Computed values

3C-SiC (F-43m, no. 216), Cl substitutional on C, M_tot = 0 μ_B at q = +3, M_tot = 1 μ_B at q = +2 / DD-r2SCAN / transition level above valence band (+3/+2) 1.65 eV / transition level below conduction band (+3/+2) 0.95 eV
adsorbed C atom on Cl-precovered Mo(110), Cl precoverage 8.9 × 10¹⁴ cm⁻², in-plane cell area 1.12 nm² / RPBE//rev-vdW-DF2 (remark: the same calculation in rev-vdW-DF2 missed its lab check on clean surfaces; the surface itself rearranges; the layer rearranges into a higher form than its reference, and a lower one may exist) / formation energy (against CH4(g) and H2(g)) 1.64 eV / change in adsorption energy from the clean surface (positive if weaker) 0.37 eV
α-cristobalite SiO2(101) surface with 4.9 single silanol groups per nm², band of the C-O stretch of O bonded to C and Hf (mixed with the Si-O stretch of O bonded to Hf and Si; the lower in wavenumber of 2 such; one mode per cell) at the reacting site after the step O-HfCl3* + iPrOH → O-HfCl2(OiPr)* + HCl (earlier: HfCl4 binds at O-H and loses Cl as HCl), in-plane cell area of 1.6 nm² / PBEsol (remark: not checked against measurements; another conformer than in r2SCAN+rVV10; the product may have lower forms) / infrared intensity (per cell, field normal to the surface) 330 km/mol
hexagonal BN, C substitutional on B, M_tot = 1 μ_B at q = 0, M_tot = 0 μ_B at q = -1 / HISS (remark: such barriers missed their lab check, and real ones can be far lower) / classical capture barrier from the configuration-coordinate curves (electron capture at charge 0) 0.09 eV / Marcus capture barrier (electron capture at charge 0) 0.10 eV
an Al vacancy near the interface of pseudomorphic Al0.5Ga0.5N on GaN(0001), 6.0 Å into the Al0.5Ga0.5N from interface 2, the N face, (000-1), of GaN against Al0.5Ga0.5N, at a site bonded to 4 N / HSE06 (remark: one site in one model; the defect moves or rebonds away from this site; not converged with the cell's size; a broken-symmetry spin state; this method missed its lab check) / effective correlation energy U (charge +2) -0.26 eV
amorphous In-Ga oxide (In:Ga = 2:1), In atom (bonded to 7 O; 3.92 Å from the defect) at interstitial H (charge -1; as H on metal; nearest metals In at 1.8 Å, In at 1.9 Å, In at 2.9 Å, In at 3.0 Å and Ga at 3.7 Å) / r2SCAN (remark: such values missed their lab check, which had only other elements; a learned potential made the glass; usually not the lowest form at this charge) / quadrupole coupling C_Q of ¹¹⁵In -266 MHz / field-gradient asymmetry η 0.78
surface-fluorinated (-111)-oriented monoclinic HfO2 (fluorine areal density 18.3 nm⁻²), surface Hf atom (bonded to 3 O and 4 F, and to F of the adsorbate; 2.1 Å below the adsorbate-free surface's top heavy atom) beside intact adsorbed BF3, adsorbed at an areal density of 0.76/nm² / r2SCAN+rVV10 (remark: the surface is metastable, as it has a lower form; a bond of the surface opens) / shortest bond length Hf-O 1.97 Å / longest bond length Hf-O 2.28 Å / shortest bond length Hf-F 2.03 Å / longest bond length Hf-F 2.39 Å / bond length Hf-F (to the adsorbate) 2.20 Å
C (Fd-3m), Li on C's site, charge +1, spin 1, about C3v symmetry, nucleus: C with 4 C at 1.53 to 1.55 Å, 2.33 Å from the atom with the most spin, mean of 6 alike / DD-PBE0 on HSE06 geometries (remark: may be spin-contaminated) / isotropic ¹³C hyperfine coupling a 14.1 MHz / axial ¹³C hyperfine coupling b (A∥ = a + 2b) 2.97 MHz / net spin on the atom (in its Voronoi cell) 0.043 electrons
sphalerite ZnSe, defect pair of a missing Se atom and a N substitutional on Se, charge +1, Cs symmetry, atom: the defect's N, with 4 Zn as neighbours / r2SCAN (remark: the structure may be metastable in r2SCAN) / single-atom (Einstein) wavenumber (stiffest axis, with all other atoms held) 581 cm-1 / single-atom (Einstein) wavenumber (middle axis, with all other atoms held) 533 cm-1 / single-atom (Einstein) wavenumber (softest axis, with all other atoms held) 482 cm-1
ABC-type thermal ALD of Al3Ta (A = TaCl5, B = Al(N(CH3)2)3, C = H2) on Al3Ta(110) with Al termination, doses: 10 Pa for 2 s then 100 Pa for 10 s then 100 Pa for 10 s, with 5 s purges / a mean-field microkinetic model on r2SCAN+rVV10//rev-vdW-DF2 (worse than guessing on published processes) (remark: this model missed its lab check; saturation is unsure, as dense layers rebuild the surface; no growth of Al3Ta, with solid TaC favoured; that may be false, as this functional puts deposition too far uphill) / net Al growth per cycle (200 °C) 0.00 atoms/nm² / net Ta growth per cycle (200 °C) 0.00 atoms/nm²
tetragonal TaP (I41md, no. 109), free-standing 2.85 nm thick (001) film, asymmetric slab of 20 atomic layers, Ta-terminated top surface / RPBE on rescaled r2SCAN geometries (remark: functionals differ widely on its moments) / largest atomic magnetic moment 0.48 μB / lowest atomic magnetic moment (negative if opposed to the largest) -0.02 μB / net sum of the atomic magnetic moments (per 20-atom cell) 0.48 μB
the reaction Al(C2H5)3* → Al(C2H5)2* + C2H5* on Al/Ni-terminated NiAl(110) precovered with 2.4 dmap per nm², 1.64 nm² cell, dmap: 1-dimethylamino-2-propoxide / r2SCAN+rVV10//rev-vdW-DF2 (remark: the same calculation in rev-vdW-DF2 missed its lab check on clean surfaces' barriers; the layer has a lower arrangement that the search missed; the saddle has no imaginary mode on a rigid slab; it binds differently on the clean surface; the clean surface's cell may differ in width) / energy of the transition state less that on the clean surface, both relative to the gas 1.18 eV